First-principles data

polar orthorhombic (Pca21) HfO2 with Y on 6.25% of the cation sites and compensating vacancies on 1.56% of the O sites, (001) layer strained biaxially by -1%, random alloy modelled by a single Hf30Y2O63 SQS, no domain walls, long axis as 1 and polarization direction as 3, fluorite taken as the nonpolar reference / r2SCAN+rVV10 (remark: not checked against measurements) / piezoelectric constant d33,f of a clamped film (along its normal): -2.67 pm/V
gas-phase reaction AlH2(NEtMe) → AlH + HNEtMe / CCSD(T)//PBE0-D3(BJ) (remark: not checked against measurements) / activation enthalpy at 298 K (one step): 272.7 kJ/mol